Calculated properties

[DFT-PBE] GaAl5As3P3 [Pmm2]: static dielectric constant ε_0 = 11
[revPBE] CaFCl (11-20) [P6₃/mmc], 3.9 Å thick film (remark: doubtful: it includes the strain energy of another functional's geometry): surface formation energy = 0.2 J m⁻²
[PET-OMat-S (machine-learned potential)] Ni₃Sn₄ (001) [C2/m], 5.0 Å thick film: surface formation energy = 0.8 J m⁻²
[DFT-PBE] L10 NiFe [P4/mmm], (101) surface, 10.3 Å film: total magnetic moment per atom = 1.7 μB per atom
[DFT (LDA)] gray As [R-3m], substitutional Bi, 1 of 32 replaced (remark: doubtful: it includes the strain energy of another functional's geometry): substitutional energy = 0.4 eV
[DFT (LDA)] GaTe [R3m], sheet, 2 layers (remark: doubtful): E_vac − E_VBM = 5.0 eV [lab value: GaTe (C2/m): ionisation energy 4.95 eV]
[rSCAN] Li₂PtF₆ (001) [P4₂/mnm], 9.2 Å thick film: EA = 4.6 eV
[PET-OMat-S+D3(BJ) (machine-learned potential)] Bi₂InSbS₆ [Cm] (remark: doubtful: the cell and its end members may not have kept one structure): energy of mixing ΔE_mix (reference states: BiSbS₃ and BiInS₃, both in space group Cm) = -11.49 meV/atom